r2SCAN gives the (100) facet of olivine Mg2SiO4 an ionization potential of 5.84 eV.